Formula & Symmetry & Method & Remark & net magnetic moment μ [μ_B/atom] \\
\hline
La$_2$LuGa$_4$AlO$_{12}$ & Ibca, no. 73 & DFT-r2SCAN & - & 0.00 \\
LuCl$_2$ & P6$_3$/mmc, no. 194 & r2SCAN+D4 & - & 0.00 \\
Eu$_3$Ru$_2$H$_{10}$ & P-4m2, no. 115 & DFT-r2SCAN & the magnetic order is undecided & 1.38 \\
HfTi2Mo3C6 & R3m & DFT-r2SCAN & - & 0.00 \\
GaSe & P-6m2 & r2SCAN+rVV10 & - & 0.00 \\
TaWCoPb & P4/nmm & DFT-r2SCAN & the magnetic order is undecided & 0.00 \\
Co2 Na1 O4 & R-3m & DFT-r2SCAN & the magnetic order is undecided & 0.00 \\
BaTe2O6 & Cmcm & DFT-r2SCAN & - & 0.00 \\